Simulation summary

compound & space group & case & functional & remark & result \\
\hline
Mg2MnB6 & C2/m & neutral Mg monovacancy (VMg), supercell of 27 atoms & GGA-PBEsol & doubtful & net spin magnetisation per cell 6.632 μ_B \\
Sc2Ge2Te5 & P-3m1 & neutral Sc vacancy, 36-atom cell & DFT-LDA & doubtful: the moment doesn't fit the electron count, so bands are partly filled on this k-mesh & net spin magnetisation per cell 0.691 μ_B; max. atomic spin moment ms 0.158 μ_B \\
Li2TaNbO6 & R3 & W substituting for Ta, 1 in 4 & r2SCAN meta-GGA & doubtful & net spin magnetisation per cell 0.333 μ_B; max. atomic spin moment ms 0.190 μ_B \\
rosiaite-type PbSb2O6 & - & Sb-site W (WSb), 1/12 substitution & r2SCAN+rVV10 & - & net spin magnetisation per cell 1 μ_B; max. atomic spin moment ms 0.383 μ_B \\